orthorhombic rhodium monosilicide in Pnma, orthorhombic, Cl bound to the Rh vacancy
functional: PBEsol on rescaled r2SCAN geometries
remark: not checked against measurements
log₁₀ cv for 50% Cl trapping at 100 °C (cv in vacancies per host atom): -51.5
log₁₀ cv for 50% Cl trapping at 400 °C (cv in vacancies per host atom): -28.6
log₁₀ cv for 50% Cl trapping at 800 °C (cv in vacancies per host atom): -18.0

hexagonal pentatitanium trisilicide in P63/mcm, hexagonal, Cl bound to the Ti vacancy, the lowest of the inequivalent Ti sites
functional: r²SCAN
remark: not checked against measurements; includes the vacancy's move to another kind of site; a site further from the vacancy may bind it more
log₁₀ cv for 50% Cl trapping at 100 °C (cv in vacancies per host atom): -1.9
log₁₀ cv for 50% Cl trapping at 400 °C (cv in vacancies per host atom): -1.7
log₁₀ cv for 50% Cl trapping at 800 °C (cv in vacancies per host atom): -1.7